DFT results

Task: estimate the HSE result for the (Cl_O–Hᵢ) defect complex in baddeleyite (ZrO₂) (charge +1, spin 1/2, on the O site with 3 Zr at a mean 2.09 Å, about C1 symmetry, nucleus: Zr with 7 O at 2.05 to 2.29 Å, 3.17 Å from the atom with the most spin) (remark: not checked against measurements; this charge is never the stable one).
Answer: quadrupolar coupling constant of ⁹¹Zr -9.63 MHz and EFG asymmetry parameter η 0.27